Computed values

Task: estimate the rev-vdW-DF2 result for dissociation of adsorbed CH3CH(CH3)O into CH3CHCH3* and O* on Si-terminated C54 TiSi2(111) (remark: not checked against measurements).
Answer: reaction energy at infinite separation of the adsorbed species -0.67 eV

Task: estimate the ωB97M-V//ωB97X-D3(BJ) result for dissociative electron capture by gaseous SeHF to give SeF + H⁻ (remark: not checked against measurements).
Answer: thermochemical threshold at 0 K 2.26 eV

Q: What does PBEsol on HSE06 geometries give for substitutional Sn on the Si site paired with an O vacancy in alpha-quartz SiO2 [No. 154] (charge -1, spin 1/2, about C1 symmetry, nucleus: O with 2 Si at 1.61 to 1.62 Å, 3.35 Å from the atom with the most spin)?
A: The ¹⁷O isotropic hyperfine coupling constant is -15.9 MHz, the A_dip(¹⁷O) (A∥ = A_iso + 2A_dip) is -1.24 MHz, the ¹⁷O nuclear quadrupole coupling e²Qq/h is -5.30 MHz and the spin-up minus spin-down electron count in the atom's Voronoi cell is 0.027 electrons.

Task: estimate the r2SCAN meta-GGA result for S on Sc's site in L12 Al3Sc [Pm-3m] (remark: not checked against measurements).
Answer: Ω_rel 6.6 Å^3, lower bound over defect orientations of the formation energy change per unit tensile biaxial strain in the (001) plane -123 meV/%, max. slope of formation energy vs. (001) in-plane biaxial tensile strain across orientational variants of the defect -31 meV/%, dE_f/dε for uniaxial stress ∥ [100] (ε > 0 in tension, min. over orientations) -51 meV/% and dE_f/dε for uniaxial stress ∥ [100] (ε > 0 in tension, max. over orientations) 25 meV/%